1. bare (0001)-oriented cobalt surface, surface Co atom (bonded to H and 9 Co; level with the adsorbate-free surface's top heavy atom; one of 2 alike) beside reacted PhSH (split into C6H5S (on Co) and H (on Co)), areal coverage of 1.19 per square nanometer: RPBE ΔSCF on r²SCAN+rVV10 geometries (remark: its lab check passed, but had no case like this; other products may be lower; about the mean of a spin-split line) Co 2p3/2 binding energy shift relative to the substrate peak -0.09 eV
2. clean CoSi2(111) with the surface stacking sequence Si/Co/Si, surface Co atom (bonded to 7 Si, and to N of the adsorbate; 0.6 Å below the adsorbate-free surface's top heavy atom) beside intact adsorbed N2O, areal coverage of 0.91 per square nanometer: RPBE ΔSCF on r²SCAN+rVV10 geometries (remark: its lab check passed, but had no case like this; at best metastable, as a reacted form is lower) Co 2p3/2 binding energy shift relative to the substrate peak 0.05 eV